Calculated properties

DFT (PBEsol) run on MoGe in P213, no. 198 finished: density of electronic states g(E) within roughly 0.4 eV on either side of the Fermi level = 0.699 states/eV per atom
r2SCAN meta-GGA run on Co3Si in P63/mmc, no. 194, Hf_Co, 1 out of 18 finished: density of electronic states g(E) within roughly 0.4 eV on either side of the Fermi level = 1.042 states/eV per atom
MACE-MPA-0 (machine-learned potential) run on AgAu5 in P4/mmm, no. 123, neutral N_i, supercell size: 24 atoms, chemical potential limit: Ag-rich finished: formation energy E_f = 3.8 eV
SOGGA run on InZr2 in C2/m, no. 12, (001) surface, 13.8 Å thick finished: calculated band gap = 0.0 eV
HSE12s run on Au2Sn2Sb in Cmc21, (010) surface, 12.6 Å film finished: density of electronic states g(E) within roughly 0.2 eV on either side of the Fermi level = 0.383 states/eV per atom
r2SCAN meta-GGA run on RuLa3Te in C2/m, no. 12, (010) surface, 8.6 Å thick finished: average nearest-neighbor distance = 2.764 Å, height difference between the highest and lowest nuclei in the film = 6.945 Å, shortest interatomic contact = 2.373 Å
r2SCAN meta-GGA run on Al4Ni2PtRu in P4/mmm, no. 123, Cu_Pt, 1 out of 4 finished: energy of substitution = 1.8 eV
r2SCAN meta-GGA run on Co6FeGe in P-6m2, no. 187, Ni_Co (site 1 of 2), 1 out of 18 (remark: doubtful: the cells may differ in a second way, such as a distortion that only some of them made, so their differences needn't come from the stated change) finished: energy of substitution = -0.3 eV
MS-B86bl run on ZrS2 in Fd-3m, no. 227, (001) surface, 7.7 Å thick (remark: doubtful: it includes the strain energy of another functional's geometry) finished: surface energy σ = 0.4 J/m^2
OFR2 run on Al3Nb2Hf4C3 in C2/c, no. 15, neutral H_i, supercell size: 24 atoms, reference: pure elements (remark: doubtful: it includes the strain energy of another functional's geometry) finished: formation energy E_f = -0.5 eV
PBEsol+DMFT run on V2FePt3, (010) film, about 11 Å thick ({110} on the underlying tetragonal axes) (remark: not the ground state) finished: largest paramagnetic-state d-shell local moment at long times = 1.417 μ_B, instantaneous d-shell moment (maximum over sites) = 2.250 μ_B, quasiparticle mass enhancement 1/Z = 2.031
HSE06 hybrid DFT run on ZnMgSrGe2 in I-4m2, no. 119, neutral Ge_Zn, supercell size: 25 atoms, reference: pure elements (remark: doubtful: it includes the strain energy of another functional's geometry) finished: formation energy E_f = 1.1 eV
HSE06 hybrid DFT run on GdPd2Si in Pnma, (100) surface, 11.0 Å film finished: net spin moment = 1.8 μ_B/atom
MS-B86bl run on Hf3Mn2Pd in P4/mmm, (101) surface, 9.0 Å film finished: E_vac − EF = 3.4 eV
vdW-DF run on CuAgCo2 in I4/mmm, no. 139, (100) surface, 3.6 Å thick finished: net spin moment = 0.9 μ_B/atom
r2SCAN+SOC run on Zr2TiNbN4 in P4mm, (110) surface, 4.4 Å film finished: E_vac − EF = 2.7 eV